r2SCAN gives trigonal AlGaCu$_{2}$O$_{4}$ (space group P$\bar{3}$m1) (remark: doubtful: two programs disagree under PBEsol) a hole conductivity effective mass (directional harmonic mean) of 4.146 m₀.